Simulation summary

BaBPF10 (space group P-62m), under biaxial strain of +0.5% in the (0001) plane
functional: PBE
strain energy per atom: 0.361 meV/atom
mean in-plane stress (negative in compression): 0.195 GPa

MgPb4Se3Te2 (space group Cm)
functional: LDA
remark: doubtful: it includes the strain energy of another functional's geometry
enthalpy of formation: -0.6 eV/atom

ruthenium nickel germanide RuNiGe4 (space group R-3m), under biaxial strain of +1% in the (11-20) plane
functional: SevenNet-0 (machine-learned potential)
volume: 17 Å³/atom

kalsilite KAlSiO4 (space group P31c), under biaxial strain of -1% in the (0001) plane
functional: AM05
me*: 0.48 m0

GeSiN2O (space group P21), ε_[010] = -1%, uniaxial
functional: PBEsol
strain energy per atom: 1.175 meV/atom
uniaxial stress (tension positive): -2.561 GPa

Y2Ru2GeSi (space group Pmn21)
functional: PBE
enthalpy of formation: -0.8 eV/atom

scandium aluminum nitride ScAlN2 (space group R-3m)
functional: PW91
enthalpy of formation: -1.5 eV/atom

SnGeO4 (space group Cmmm), pressurized to 7.5 GPa
functional: PBEsol
volume: 10 Å³/atom

SnPbSSe (space group Pm), -2.25% uniaxial strain along [010], other dimensions held
functional: rev-vdW-DF2
remark: doubtful: the k-points may have missed a band edge, or a crossing of bands
hole effective mass mh* harmonically averaged over directions: 0.409 m0

magnesium zinc oxide MgZnO2 (space group C2/m), pressurized to 2.5 GPa
functional: r2SCAN+D3(BJ)-ATM
volume: 9 Å³/atom

hafnium orthosilicate (space group Pmc21)
functional: PBEsol
remark: doubtful: it includes the strain energy of another functional's geometry
enthalpy of formation: -3.0 eV/atom
observed: HfSiO4 (hafnon (zircon structure), I41/amd): formation enthalpy -2050.6 kJ/mol (298 K, drop solution calorimetry)

PtPdGeSi (space group Pm)
functional: rev-vdW-DF2
remark: doubtful: it includes the strain energy of another functional's geometry
enthalpy of formation: -0.5 eV/atom

zinc-blende gallium(III) nitride (space group F-43m)
functional: GW (G0W0 from PBE)
calculated E_gap: 2.9 eV
observed: band gap 3.3 eV (zincblende, 0 K)

strontium magnesium titanium oxide Sr4MgTi3O10 (space group I-4m2)
functional: TPSS
density of states within about 0.4 eV of the Fermi energy: 0.290 states/eV per atom

Ba-Zr-Al compound BaZrAl8 (space group C2/m)
functional: LAK
density of states within about 0.2 eV of the Fermi energy: 0.329 states/eV per atom

Heusler MnNi2Ge (space group Fm-3m)
functional: LDA
volume: 11 Å³/atom

lithium niobium bismuth oxide Li2NbBiO6 (space group R-3)
functional: PBEsol
length of lattice vector a: 5.211 Å
cell length c: 14.31 Å
calculated density: 6.095 g/cc
average nearest-neighbor distance: 1.972 Å

CdSc2Te4 (space group I-4)
functional: SevenNet-l3i5 (machine-learned potential)
lowest zone-center optical phonon frequency (negative if imaginary): 38.99 cm^-1

1T-hafnium(IV) selenide, +1.6% [11-20] uniaxial strain, lateral dimensions fixed
functional: LDA
strain energy per atom: 2.108 meV/atom
uniaxial stress (tension positive): 1.941 GPa

β-zinc diphosphate (space group C2/m)
functional: r2SCAN
calculated E_gap: 4.6 eV

Ge3Si7 (space group Imm2), under biaxial strain of -1.5% in the (001) plane
functional: PET-OMAD-S (machine-learned potential)
volume: 20 Å³/atom

HfSn3O8 (space group C2/m), +0.8% biaxial strain in the (001) plane
functional: PBE
me*: 0.27 m0

zirconium vanadium nitride ZrVN2 (space group P-6m2)
functional: revPBE
calculated E_gap: 0.0 eV

CdMgSSe (space group Pmm2)
functional: r2SCAN+rVV10
calculated E_gap: 2.1 eV